DFT results

Crystal  Symmetry  Case  Functional  Remark  Result
TiPdSi2  P2_1/m  under 3 GPa  optB88-vdW  -  electronic DOS in a window of about ±0.2 eV centered on the Fermi energy 0.348 states/eV per atom
NbVC  P3m1  (11-20) in-plane biaxial strain of +3%  PBEsol  -  length of lattice vector a 3.054 Å; cell parameter along the c axis 4.860 Å; ρ_calc 6.752 g/cm³; avg. NN distance rNN 2.077 Å; shortest C–X distance (X in the first shell) 2.028 Å; distance from C to its farthest first-shell neighbor 2.215 Å
RuIr  P4/mmm  under biaxial strain of +2.25% in the (001) plane, other dimensions fixed  PW91  -  electronic DOS in a window of about ±0.2 eV centered on the Fermi energy 1.035 states/eV per atom; average Fermi velocity 6.296 10⁵ m/s; elastic strain energy 31.26 meV per atom; direction-averaged in-plane stress σip (positive for tension) 15.13 GPa
Sn7Ge3C2  P3m1  -  MACE-MPA-0 (machine-learned potential)  -  formation energy per atom 0.46 eV atom⁻¹
Sr2Sn2As3Cl3  Cm  (100) in-plane biaxial strain of -2.25%  rev-vdW-DF2  doubtful  strain perpendicular to the (100) plane 2.122 %
BaCaTi2O6  Imm2  -1% uniaxial strain along [100]  AM05  -  calculated Eg^dir 2.379 eV
TiWC  P3m1  under 5 GPa  PBEsol  -  cell volume per atom 12.1 Å³ per atom
Ni3Cu  I4/mmm  -  PBE  -  cell volume per atom 11.1 Å³ per atom
PtAgRu3  R3m  -  PET-OMAD-S (machine-learned potential)  -  elastic constant C44 77.66 GPa; Poisson's ratio (Voigt–Reuss–Hill average) 0.310; longitudinal wave speed cL in a polycrystal 5.189 km s⁻¹; S-wave velocity of the polycrystalline material 2.721 km s⁻¹; Debye temperature from elastic constants 373.2 K
SnGeSb2Te5  Cm  +1% uniaxial strain along [001]  r²SCAN  -  distance from Te to its farthest first-shell neighbor 3.480 Å; average transverse strain -0.084 %
Na8InHg3Pb4  P-6m2  +3% biaxial strain in the (0001) plane  r²SCAN  doubtful: it includes the strain energy of another functional's geometry  elastic strain energy 22.96 meV per atom
PdPtMn2  F-43m  -  MACE-MPA-0 (machine-learned potential)  not the ground state  cell volume per atom 15.1 Å³ per atom
Mg10GaAs  Amm2  -  SevenNet-l3i5 (machine-learned potential)  doubtful: it relaxed to a cell whose proportions differ from the given one's by over 8%  formation energy per atom -0.05 eV atom⁻¹
LiCrS2  C2/m  -  MACE-MPA-0 (machine-learned potential)  -  shear modulus (VRH average) 38.39 GPa; isotropic Young's modulus in the Voigt–Reuss–Hill (VRH) scheme 96.71 GPa; Poisson's ratio (Voigt–Reuss–Hill average) 0.259; longitudinal wave speed cL in a polycrystal 6.086 km s⁻¹; S-wave velocity of the polycrystalline material 3.469 km s⁻¹; Debye temperature from elastic constants 455.4 K
K2RuCl3Br3  R3m  (0001) in-plane biaxial strain of +2%  PBE  -  electronic DOS in a window of about ±0.2 eV centered on the Fermi energy 0.661 states/eV per atom; spin polarization around the Fermi energy -99.99 %; maximum local spin moment 1.427 μ_B; elastic strain energy 1.246 meV per atom; direction-averaged in-plane stress σip (positive for tension) 0.371 GPa
MoNiSi4  R-3m  under 2.5 GPa  LAK  doubtful  electronic DOS in a window of about ±0.2 eV centered on the Fermi energy 0.173 states/eV per atom
GaAlNP  P3m1  (0001) in-plane biaxial strain of -0.8%  SevenNet-l3i5 (machine-learned potential)  -  frequency of the lowest Γ-point optical mode (negative values denote imaginary frequencies) 53.01 1/cm
BiFe2SbO6  Cm  -  PET-OMat-S (machine-learned potential)  without LO-TO splitting  highest optical phonon frequency at Γ 686 1/cm
FeGa2  P4/mmm  using the FeSi2 cell parameters  PBE  -  frequency of the lowest Γ-point optical mode (negative values denote imaginary frequencies) 143.8 1/cm
WTiS3Te  P3m1  -  PET-OMat-S (machine-learned potential)  doubtful: it includes the strain energy of another functional's geometry  formation energy per atom -0.81 eV atom⁻¹
TlMn4SbO9  C2/m  -  r²SCAN  -  magnetic moment per atom 0.93 Bohr magnetons per atom
CdNi2O4  I4_1/a  -  PET-OMat-S (machine-learned potential)  without LO-TO splitting  highest optical phonon frequency at Γ 630 1/cm
NaBr2F  P4/mmm  -  revTPSS  -  hole effective mass (harmonic mean over directions) 1.215 mₑ
NiSe  -  2D slab  PBE  -  WF 4.57 eV